DFT-LDA gives La_Ca^{×} in rhombohedral CaLaPTe (space group R3m) (28-atom cell) a theoretical maximum bandgap in the neighbourhood of the Fermi energy of 0.336 eV and a theoretical HOMO-LUMO gap of 0.000 eV.

optB88-vdW gives Mn_Nb (12-fold site) in tetragonal niobium boride Nb3B2 (space group P4/mbm) (8.33% Mn) a DOS within ~0.4 eV of E_F of 0.376 states/eV per atom.

PET-OMAD-S (machine-learned potential) gives the (100) surface of BeHgZnS3 (space group Imm2) (5.6 Å film) a specific surface energy of 0.48 J/m^2.

DFT-LDA predicts that Bi substituting for Te (site 2 of 3) in a sheet of Hf2TaS3Te3 (1 in 9) has a DOS within ~0.4 eV of E_F of 0.415 states/eV per atom.